First-principles data

Calculations on neutral Li$_\text{i}$ in CrPSe$_4$ (No. 2) (36-site supercell) with rVV10 (remark: doubtful: the moment doesn't fit the electron count, so bands are partly filled on this k-mesh) yield a net spin moment of the cell of 17.85 μB and a largest spin moment on one atom of 2.931 μB.

With optB86b-vdW, we obtain for Al$_\text{Ga}$ in GaNiPt$_2$ (No. 123) (site fraction 1/8) (remark: doubtful: the cells may be in different spin or electronic states, so their differences needn't come from the stated change) a net spin moment of the cell of 4.021 μB.

Calculations on neutral H$_\text{i}$ in Hf$_2$BiNaO$_6$ (No. 146) (40-site supercell) with GGA-PBEsol yield a net spin moment of the cell of 1 μB and a largest spin moment on one atom of 0.180 μB.

Calculations on Cu$_\text{Li}$ (site 2 of 2) in Föppl-structure lithium peroxide (with 6.25% copper) with r²SCAN (remark: doubtful) yield a net spin moment of the cell of 2 μB.

With optB88-vdW, we obtain for Pt$_\text{W}$ (next to 6 Se) in MoW$_3$Se$_3$Te$_5$ (No. 156) (site fraction 1/9) (remark: doubtful: the moment doesn't fit the electron count, so bands are partly filled on this k-mesh) a net spin moment of the cell of 1.005 μB and a largest spin moment on one atom of 0.392 μB.

Calculations on the neutral V_Al defect in ordered In0.5Ga0.25Al0.25N (No. 38) (32-atom cell) with r2SCAN+D3(BJ)-ATM (remark: doubtful: the cell, or its vacuum, may be too small for this result) yield a net spin moment of the cell of 1 μB and a largest spin moment on one atom of 0.334 μB.

With r2SCAN+rVV10, we obtain for Ag$_\text{Zn}$ in ZnMg$_5$O$_6$ (No. 123) (site fraction 1/4) (remark: doubtful: the moment doesn't fit the electron count, so bands are partly filled on this k-mesh) a net spin moment of the cell of 0.750 μB and a largest spin moment on one atom of 0.290 μB.

With r²SCAN, we obtain for Cr$_\text{B}$ (site 2 of 4) in B$_3$Si (No. 74) (site fraction 1/24) a net spin moment of the cell of 3 μB and a largest spin moment on one atom of 2.486 μB.

Calculations on Na$_\text{Ni}$ in NiBa$_3$O$_4$ (No. 167) (site fraction 1/4) with r²SCAN yield a net spin moment of the cell of 7 μB.

With DFT-LDA, we obtain for Li$_9$Cs$_6$S$_2$Br$_{13}$ (No. 1) (well-separated dopants) a net spin moment of the cell of 2 μB and a largest spin moment on one atom of 0.373 μB.

With GGA-PBEsol, we obtain for Ga$_\text{Ta}$ in B-tantalum pentoxide (No. 15) (with 25% gallium) a net spin moment of the cell of 2 μB and a largest spin moment on one atom of 0.750 μB.

Calculations on F$_\text{O}$ (site 1 of 3) in MnMg$_3$O$_4$ (No. 47) (site fraction 1/16) with TASK (remark: doubtful) yield a net spin moment of the cell of 0.048 μB and a largest spin moment on one atom of 4.509 μB.

With PBEsol+D3(BJ), we obtain for neutral V$_\text{Ag}$ in AgCaF$_4$ (No. 15) (24-site supercell) a net spin moment of the cell of 1 μB and a largest spin moment on one atom of 0.198 μB.

Calculations on Co$_\text{Hf}$ in tetragonal perovskite strontium hafnate (site fraction 1/6) with DD-r2SCANH yield a net spin moment of the cell of 1 μB.

Calculations on neutral C$_\text{i}$ in FeGe$_2$ (iron digermanide) (No. 136) (24-site supercell) with AM05 (remark: doubtful: the moment doesn't fit the electron count, so bands are partly filled on this k-mesh) yield a net spin moment of the cell of 0.730 μB and a largest spin moment on one atom of 0.286 μB.

Calculations on In substituting for Ge (site 1 of 2) in SnGe2Si3N8 (Pm) (1 in 4) with optB88-vdW (remark: doubtful: the moment doesn't fit the electron count, so bands are partly filled on this k-mesh) yield a net spin moment of the cell of 0.753 μB and a largest spin moment on one atom of 0.355 μB.

Calculations on Re substituting for Mg in orthorhombic MgSiN2 (Pna21) (12.5% Re) with GGA-PBEsol yield a net spin moment of the cell of 1 μB.

With r2SCAN+D3(BJ)-ATM, we obtain for a neutral Hf-on-Al antisite in HfAuAl (F-43m) (48-atom cell) a net spin moment of the cell of 1 μB and a largest spin moment on one atom of 0.398 μB.

With DFT-LDA, we obtain for Pb substituting for As in CdAs2 (I4122) (1 in 16) (remark: doubtful) a net spin moment of the cell of 0.001 μB and a largest spin moment on one atom of 0.000 μB.

With HISS, we obtain for Y substituting for U in LiUN2 (I41/amd) (25% Y) a net spin moment of the cell of 1 μB and a largest spin moment on one atom of 0.876 μB.

Calculations on Sn$_\text{Ta}$ in M'-type yttrium tantalate (site fraction 1/4) with GGA-PBEsol yield a net spin moment of the cell of 1 μB and a largest spin moment on one atom of 0.219 μB.

With BEEF-vdW, we obtain for Sn$_\text{Co}$ in Co$_3$CrMg$_2$S$_8$ (No. 166) (site fraction 1/6) (remark: not the ground state) a net spin moment of the cell of 7.003 μB and a largest spin moment on one atom of 2.831 μB.

With DD-r2SCANH, we obtain for neutral V$_\text{N}$ (next to 3 Al and 1 In) in AlInN$_2$ (No. 156) (36-site supercell) (remark: doubtful) a net spin moment of the cell of 0.000 μB and a largest spin moment on one atom of 0.000 μB.

With GGA-PBEsol, we obtain for Sn$_\text{In}$ (site 4 of 5) in Ga$_2$In$_5$PSb$_6$ (No. 160) (with 20% tin) (remark: doubtful) a net spin moment of the cell of 0.097 μB and a largest spin moment on one atom of 0.036 μB.

In the lab, GaMnCo2 (Fm-3m) shows an ordered moment of 3 μB (L21, for Mn). With GGA-PBEsol, we obtain for full-Heusler GaMnCo$_2$ a net spin moment of the cell of 32.61 μB and a largest spin moment on one atom of 2.643 μB.

Calculations on Ge substituting for Nb in InNbO4 (P2/c) (1 in 4) with GGA-PBEsol yield a net spin moment of the cell of 1 μB and a largest spin moment on one atom of 0.248 μB.

With r²SCAN, we obtain for Ta$_\text{Ga}$ in chalcopyrite copper gallium sulfide (No. 122) (site fraction 1/8) a net spin moment of the cell of 2 μB and a largest spin moment on one atom of 1.185 μB.

With HSE, we obtain for Pt$_\text{Pb}$ in rocksalt lead telluride (site fraction 1/16) (remark: doubtful) a net spin moment of the cell of 2 μB and a largest spin moment on one atom of 0.769 μB.

With PBEsol+D3(BJ), we obtain for In$_\text{Ge}$ in Sr$_2$GeO$_4$ (strontium orthogermanate) (No. 14) (site fraction 1/4) a net spin moment of the cell of 0.999 μB and a largest spin moment on one atom of 0.443 μB.

Calculations on Fe$_\text{Pb}$ in scrutinyite (lead dioxide) (site fraction 1/8) with GGA-PBEsol (remark: doubtful: the moment doesn't fit the electron count, so bands are partly filled on this k-mesh) yield a net spin moment of the cell of 2.495 μB and a largest spin moment on one atom of 1.874 μB.

Calculations on neutral V$_\text{S}$ in SnGe$_2$STe$_2$ (No. 156) (24-site supercell) with HSE12s (remark: doubtful) yield a net spin moment of the cell of 0.500 μB and a largest spin moment on one atom of 0.025 μB.

Calculations on Cl$_\text{S}$ (site 3 of 3) in TlRbS$_5$ (No. 8) (site fraction 1/20) with LAK yield a net spin moment of the cell of 1 μB and a largest spin moment on one atom of 0.239 μB.